Calculated properties

[LAK] Al3AsSb2 [Imm2, no. 44], external pressure of 6 GPa: calculated VBM–CBM gap = 1.4 eV
[LDA] BeLiSb [F-43m, no. 216]: enthalpy of formation = -0.2 eV/atom
[SOGGA11] ZnMo4SiC2 [P-6m2, no. 187] (remark: doubtful: the average over energy may be far from the value at the Fermi level itself, and can even change the other way): density of electronic states g(E) within roughly 0.2 eV on either side of the Fermi level = 0.477 states/eV per atom
[PBEsol] Zn2AuZr3 [P4/mmm, no. 123] (remark: without LO-TO splitting): highest phonon wavenumber at q = 0 (without LO–TO splitting) = 185 cm-1